Pb4HfZr3S12 (Pm)
functional: GGA-PBE
remark: doubtful: it includes the strain energy of another functional's geometry
mixing enthalpy with respect to Pnma PbZrS3 and Pnma PbHfS3: 0.289 meV per atom